| Crystal | Space group | Case | Theory | Result |
|---|---|---|---|---|
| Cs<sub>2</sub>CaCdI<sub>6</sub> | - | (10-10)-oriented film, approximately 7 Å thick | WC | ionization potential 5.44 eV |
| La<sub>3</sub>YTe<sub>4</sub>O<sub>4</sub> | C2 | - | r2SCAN | N(E) within ~0.4 eV of E<sub>F</sub> 0.177 states/eV per atom; mixing enthalpy with respect to Cmce LaTeO and Cmce YTeO 5.366 meV/atom |